Calculated properties

Task: estimate the HSE06 hybrid DFT result for a neutral Sr vacancy in Sr2TiGaO6 (Fm-3m) (30-atom cell).
Answer: density of states N(E) averaged over approximately EF ± 0.4 eV 0.505 states/eV per atom